Within PBEsol, rock-salt InTe (at 2 gigapascals) is found to have a mean density of states in a window of roughly ±0.2 eV centred on E_F of 0.427 states/eV per atom.

Within SevenNet-l3i5 (machine-learned potential), ordered In0.6Ga0.2Al0.2P (No. 8) is found to have an enthalpy of formation of -0.34 eV/atom.